Q: What does rev-vdW-DF2 give for the reaction cyclo[CH(SiCl2)CHCHCHCH]* → cyclo[CH(SiCl)CHCHCHCH]* + Cl* on Si-terminated C54-TiSi2(111)?
A: The Cl-Si separation at the saddle point for the dissociating bond is 2.84 Å, the magnitude of the TS imaginary frequency with the slab atoms held fixed is 25 cm⁻¹, the net atomic Bader charges summed over the adsorbate in the transition state is -0.74 e and the ZPVE correction to the forward barrier height is -0.02 eV.